Calculated properties

Within r2SCAN+D3(BJ), a zinc atom occupying a boron lattice site (site 1 of 3) in AlBN2 in Imm2, No. 44 (25% Zn-doped) is found to have a calculated gap between filled and empty levels of 0.000 eV.
Within WC, a neutral N antisite on the P site (N(P)) (site 2 of 3) in Ga6NP3As2 in #1 (24 atoms per supercell) is found to have a calculated gap between filled and empty levels of 0.000 eV.
Sn substituting for Si in β-MoSi2 in P6222 (5.56% Sn) was studied in DFT (r2SCAN), where its calculated gap between filled and empty levels equals 0.062 eV.
A neutral Si vacancy (site 11 of 11) in Sn2GeSi11 in Cm (42-atom cell) was studied in PBEsol0 (remark: doubtful: a hybrid seldom loses a moment, so this one has probably kept a false state from its start), where its calculated gap between filled and empty levels equals 0.000 eV, its net spin moment of the cell equals 0.000 μB and its largest spin moment on one atom equals 0.034 μB.